| Formula | Symmetry | System | Theory | Remark | Density of states within about 0.2 eV of the Fermi level [states/eV per atom] | Mean Fermi velocity [10⁵ m/s] | Spin polarisation near the Fermi level [%] | Largest spin moment on one atom [μB] |
|---|---|---|---|---|---|---|---|---|
| cubic Er1 Pb1 Zn1 | F-43m | +3% biaxial strain parallel to (001), zero out-of-plane strain | DFT (LDA) | not the ground state | 5.512 | 0.372 | -95.21 | 2.289 |